r2SCAN+rVV10 run on hydroxylated (001) surface of monoclinic HfO₂ with 7.6 bridging OH groups per nm², Cl atom (in AlCl2; bonded to Al, and to Hf of the surface; accepting an H bond from O) of reacted AlCl3 (split into AlCl2 (on Hf and O) and Cl (on Hf)), surface coverage 0.95 nm⁻² (remark: other products may be lower) finished: bond length Cl-Al = 2.30 Å, bond length Cl-Hf (to the surface) = 2.68 Å, hydrogen-bond length from H to its acceptor (accepted from O) = 2.45 Å, height above the adsorbate-free surface's top heavy atom = 1.3 Å
r2SCAN+rVV10 run on α-cristobalite SiO2(101) with 4.9 single silanols per nm², Cl atom (bonded to Al; accepting 2 H bonds from O) of intact adsorbed [AlMe2Cl]2, coverage 0.61 per nm² (remark: partly dissociated, with a bond stretched by over 18%) finished: bond length Cl-Al = 2.22 Å, shortest hydrogen-bond length from H to its acceptor (accepted from O) = 1.98 Å, height above the adsorbate-free surface's top heavy atom = 1.8 Å
r2SCAN+rVV10 run on Si(100)-(2×1) with the dangling bond of every dimer atom saturated by one Cl, surface Cl atom (bonded to Al of the adsorbate; 0.9 Å above the adsorbate-free surface's top heavy atom) beside reacted Al(NMe2)3 (turned into C6H18AlClN3 (with Cl from the slab, on Si)), surface coverage 0.85 nm⁻² (remark: other products may be lower) finished: bond length Cl-Al (to the adsorbate) = 2.16 Å
r2SCAN+rVV10 run on TiN(111) with a complete NH monolayer at the would-be N positions, Cl atom (bonded to Al; accepting 2 H bonds from N) of intact adsorbed AlMe2Cl, surface coverage 1.08 nm⁻² (remark: an idealized termination; a bond of the surface opens) finished: bond length Cl-Al = 2.25 Å, shortest hydrogen-bond length from H to its acceptor (accepted from N) = 2.21 Å, height above the adsorbate-free surface's top heavy atom = 2.8 Å
r2SCAN+rVV10 run on amorphous Si₂N₂O surface with NH₂, OH and NH densities of 1.7, 3.4 and 3.4 nm⁻², respectively, Cl atom (bonded to Al; accepting an H bond from N; one of 3 alike) of intact adsorbed AlCl3, surface coverage 0.85 nm⁻² (remark: one small patch, and a learned potential made the glass; the surface is metastable, as it has a lower form; a bond of the surface opens) finished: bond length Cl-Al = 2.13 Å, hydrogen-bond length from H to its acceptor (accepted from N) = 2.57 Å, height above the adsorbate-free surface's top heavy atom = 2.1 Å
r2SCAN+rVV10 run on fluorinated α-Al₂O₃(11̄02) bearing 8.2 terminal F and 8.2 bridging F per nm², Cl atom (bonded to Al of the surface) of reacted HfCl4 (split into Cl3Hf (on F) and Cl (on Al)), surface coverage 0.82 nm⁻² (remark: the surface is metastable, as it has a lower form; other products may be lower) finished: bond length Cl-Al (to the surface) = 2.04 Å, height above the adsorbate-free surface's top heavy atom = 2.0 Å